Simulation summary

compound & space group & case & functional & remark & result \\
\hline
hydroxylated monoclinic HfO2(-111), with 2.3 terminal OH and 2.3 bridging OH per nm² & - & surface O atom (bonded to 2 Hf, and to Zr of the adsorbate; 0.7 Å below the adsorbate-free surface's top heavy atom) beside the adsorbed product of the step O-H* + O-Zr(NMe2)3* → (O)2Zr(NMe2)2* + HNMe2 (earlier: Zr(NMe2)4 binds at O-H and loses NMe2 as HNMe2), coverage 0.76 per nm² & r2SCAN on r2SCAN+rVV10 geometries & the product may have lower forms & ground-state Bader charge of O -1.29 e; atoms-in-molecules (AIM) charge on O with the core vacancy present and its charge counted -0.79 e \\
adsorbate-free W (110) facet & - & O atom (bonded to H and S) of intact adsorbed MeSO3H, at a coverage of 0.88/nm² & r2SCAN on r2SCAN+rVV10 geometries & at best metastable, as a reacted form is lower & ground-state Bader charge of O -1.31 e; atoms-in-molecules (AIM) charge on O with the core vacancy present and its charge counted -0.81 e; adsorbate Bader electron gain in the core-hole state (overstates charge transfer) 0.62 \\
alpha-quartz germanium(IV) oxide & P3$_1$21, trigonal & Al–F complex (Al$_{\mathrm{Ge}}$–F$_{\mathrm{O}}$), q = 0 & r²SCAN & - & mean QTAIM charge q(O) of 3 atoms 2.1 Å from the centre of the defect -1.41 e; Bader charge of one Ge atom 2.6 Å from the defect center 2.54 e; Bader charge of one O atom 3.0 Å from the defect center -1.24 e; Bader charge of one O atom 3.1 Å from the defect center -1.25 e; Bader charge of one Ge atom 3.2 Å from the defect center 2.52 e; Bader charge of one O atom 3.4 Å from the defect center -1.27 e \\
hydroxylated wurtzite ZnO(10$\bar{1}$0) (OH_t 3.0 nm⁻², OH_br 3.0 nm⁻², H$_2$O 3.0 nm⁻²) & - & surface O atom (bonded to H, and to Mo of the adsorbate; donating an H bond to O; 2.3 Å above the adsorbate-free surface's top heavy atom) beside reacted MoO2Cl2 (split into ClHMoO3 (with OH from the slab, with no bond to the surface) and Cl (on Zn)), at a coverage of 0.75/nm² & r2SCAN on r2SCAN+rVV10 geometries & other products may be lower & ground-state Bader charge of O -1.16 e \\